Computed values

Crystal & Space group & System & Method & Result \\
\hline
molybdenum & No. 229 & hydrostatic tensile loading & DFT-PBEsol & σ_hyd (tensile, mean linear strain 0.8%) 6.36 GPa; σ_hyd (tensile, mean linear strain 2%) 14.6 GPa; σ_hyd (tensile, mean linear strain 4%) 25.6 GPa \\
ruthenium & No. 194 & hydrostatic tensile loading & RPBE & σ_hyd (tensile, mean linear strain 0.8%) 6.65 GPa; σ_hyd (tensile, mean linear strain 2%) 15.1 GPa; σ_hyd (tensile, mean linear strain 4%) 25.9 GPa; σ_hyd (tensile, mean linear strain 6%) 33.3 GPa; σ_hyd (tensile, mean linear strain 8%) 38.1 GPa \\
copper & No. 225 & hydrostatic tensile loading & RPBE & σ_hyd (tensile, mean linear strain 0.8%) 2.72 GPa; σ_hyd (tensile, mean linear strain 2%) 6.24 GPa; σ_hyd (tensile, mean linear strain 4%) 10.7 GPa; σ_hyd (tensile, mean linear strain 6%) 13.7 GPa; σ_hyd (tensile, mean linear strain 8%) 15.7 GPa; σ_hyd (tensile, mean linear strain 10%) 16.9 GPa \\